Compound; Symmetry; Case; Functional; Remark; Result
trigonal Te; P3121; interstitial Ag; r2SCAN+rVV10; -; net atomic charge of Ag from Bader analysis, defect charge state +1 0.18 e
tetragonal ordered AlSb₀.₅As₀.₅; P4̄m2; Ag replacing Al, alloy with an ordered atomic arrangement; r2SCAN+rVV10; this charge state isn't settled; net atomic charge of Ag from Bader analysis, defect charge state 0 -0.01 e
cubic ordered In₀.₂₅Al₀.₇₅P; P4̄3m; Ag replacing In, alloy with an ordered atomic arrangement; DFT (r2SCAN); -; net atomic charge of Ag from Bader analysis, defect charge state -2 0.11 e